Computed values

compound, symmetry, system, theory, average first-neighbour Hf–N interatomic distance [angstrom], average first-neighbour Cr–N interatomic distance [angstrom]
Hf0.75Cr0.25N, Fm-3m, random alloy, r²SCAN, 2.24, 2.19